Computed values

PET-OMat-S (machine-learned potential) gives PtFe5Mn2B4 in Pm, No. 6 a volume of 9.6 Å³/atom.

PET-OMAD-S (machine-learned potential) gives NbZrCN in P4mm, No. 99 (+1.5% biaxial strain parallel to (001)) a volume of 11.8 Å³/atom.

rigid-ion Morse (force field) gives ordered Mg0.5Zn0.5O in P3m1, No. 156 (-3% biaxial strain parallel to (10-10)) an energy relative to the unstrained cell of 20.56 meV/atom and a mean in-plane stress, positive in tension of -12.43 GPa.

GGA-PBEsol gives cubic perovskite caesium calcium fluoride (strained +2.25% in shear between [110] and [001]) (remark: without LO-TO splitting) a highest zone-center phonon frequency of 369 cm-1.